Computed values

compound, space group, system, method, remark, result
BaZnSi, P6_3/mmc, -, DFT-LDA, -, density of states within about 0.2 eV of the Fermi level 0.355 states/eV per atom; shear modulus (Hill average) 36.48 GPa; Young's modulus (Hill average) 89.34 GPa; elastic constant C11 110.2 GPa; elastic constant C12 28.38 GPa; elastic constant C13 31.77 GPa
Ti6PdSe2, P-62m, on the lattice of Zr6PdSe2, HSEsol, -, density of states within about 0.2 eV of the Fermi level 0.432 states/eV per atom
Ta2NbW2Si4, C2/m, -, GGA-PBEsol, -, density of states within about 0.2 eV of the Fermi level 0.467 states/eV per atom
Ag4AuIn3, P2/m, -, GGA-PBEsol, -, density of states within about 0.2 eV of the Fermi level 0.284 states/eV per atom
V7Rh, Im-3m, -, PBEsol+SOC, -, density of states within about 0.2 eV of the Fermi level 1.249 states/eV per atom
Ti2V2C3, R3m, at 3 GPa, MS0, "doubtful: the average over energy may be far from the value at the Fermi level itself, and can even change the other way", density of states within about 0.2 eV of the Fermi level 0.380 states/eV per atom
TeS, P6_3/mmc, -, TM, -, density of states within about 0.2 eV of the Fermi level 0.560 states/eV per atom; mean Fermi velocity 7.963 10⁵ m/s; energy relative to the P1 structure 272.6 meV/atom
Ni2Se, Cmcm, -, optB88-vdW, -, density of states within about 0.2 eV of the Fermi level 1.112 states/eV per atom